First-principles data

When an In atom (neighbours O at 2.04, 2.07, 2.08, 2.19 and 2.27 Å; nearest metal Ga at 2.92 Å; 2.31 Å from the defect) at an O vacancy (charge +2; the missing O was bonded to 2 In and 1 Ga; nearest metals In at 2.3 Å, Ga at 2.9 Å, In at 3.0 Å, Ga at 3.7 Å and Ga at 3.8 Å) in InGaZnO4 (amorphous) is calculated with LAK on r2SCAN geometries (remark: such values missed their lab check, which had only other elements; a learned potential made the glass), the C_Q(¹¹⁵In) is -298 MHz and the EFG asymmetry parameter η is 0.48.
We ran HSE06 on r2SCAN geometries on an In atom (neighbours O at 2.01, 2.08, 2.10 and 2.24 Å; nearest metal Zn at 3.12 Å; 2.66 Å from the defect) at an O vacancy (charge +2; the missing O was bonded to 1 In, 1 Ga and 2 Zn; nearest metals Ga at 2.0 Å, Zn at 2.1 Å, Zn at 2.6 Å, In at 2.7 Å and Zn at 3.2 Å) in In-Ga-Zn oxide (amorphous, 1:1:4 metal atomic ratio) (remark: such values missed their lab check, which had only other elements; a learned potential made the glass; includes a lasting rearrangement of the glass; the sign means little, as η is near 1) and found that its C_Q(¹¹⁵In) is -350 MHz and its EFG asymmetry parameter η is 0.97.
We ran HSE06 on r2SCAN geometries on an In atom (bonded to 6 O; 3.52 Å from the defect) at an O vacancy holding one H (charge -1; as H on metal; the missing O was bonded to 1 Ga and 3 Zn; nearest metals Zn at 1.7 Å, Zn at 1.8 Å, Zn at 2.3 Å, Ga at 2.8 Å and In at 3.5 Å) in In-Ga-Zn oxide (amorphous, 1:2:1 metal atomic ratio) (remark: such values missed their lab check, which had only other elements; a learned potential made the glass; metals trap two of the electrons, and in HSE06 such forms are almost never as stable as charge +1) and found that its C_Q(¹¹⁵In) is 147 MHz.
When an In atom (bonded to 5 O; 3.87 Å from the defect) at an O vacancy (charge +2; the missing O was bonded to 3 In and 1 Zn; nearest metals Zn at 2.1 Å, In at 2.4 Å, In at 2.7 Å, In at 2.8 Å and Ga at 3.2 Å) in In-Ga-Zn oxide (amorphous, 4:1:1 metal atomic ratio) is calculated with HSE06 on r2SCAN geometries (remark: such values missed their lab check, which had only other elements; a learned potential made the glass; includes a lasting rearrangement of the glass), the C_Q(¹¹⁵In) is 212 MHz.